PET-OMAD-S (machine-learned potential) gives orthorhombic Y2ZnAl (Amm2, no. 38) (remark: without LO-TO splitting) a top zone-centre optical mode of 280 cm⁻¹.
r2SCAN+D3(BJ) predicts that BeAuVO4 (I-4) (on the lattice of BeAgVO4) (remark: without LO-TO splitting) has a top zone-centre optical mode of 884 cm⁻¹.
GGA-PBEsol gives trigonal AgCuF6 (P312, no. 149) (under +2.4% shear between [11-20] and [1-100]) (remark: without LO-TO splitting) a top zone-centre optical mode of 501 cm⁻¹.
r2SCAN+D3(BJ) predicts that monoclinic SnTa2S4Se2 (C2/m, no. 12) (remark: without LO-TO splitting) has a top zone-centre optical mode of 374 cm⁻¹.
PET-MAD-S 1.6 (machine-learned potential) gives Sr2AuCuAs2 (P-6m2) (remark: without LO-TO splitting) a top zone-centre optical mode of 181 cm⁻¹.
r²SCAN predicts that Cd4STe3 (Pmm2) (remark: without LO-TO splitting) has a top zone-centre optical mode of 252 cm⁻¹.
HSE gives RbCsZn2As2 (P-3m1) (remark: without LO-TO splitting) a top zone-centre optical mode of 229 cm⁻¹.
GGA-PBEsol predicts that tetragonal LiCd2AlO4 (I-42m, no. 121) (fixed LiZn2AlO4 cell) (remark: without LO-TO splitting) has a top zone-centre optical mode of 811 cm⁻¹.
HISS predicts that rhombohedral Ti2SnN (R-3m, no. 166) (remark: without LO-TO splitting) has a top zone-centre optical mode of 602 cm⁻¹.
HSE06+D3(BJ) gives rhombohedral Ge3SeS5 (R3, no. 146) (remark: without LO-TO splitting) a top zone-centre optical mode of 405 cm⁻¹.
PET-MAD-S 1.6 (machine-learned potential) predicts that MnP-type PdSn (remark: without LO-TO splitting) has a top zone-centre optical mode of 180 cm⁻¹.
r²SCAN predicts that tetragonal Mg2AgInSe4 (I-42m, no. 121) (under biaxial strain of -0.75% in the (100) plane) (remark: without LO-TO splitting) has a top zone-centre optical mode of 281 cm⁻¹.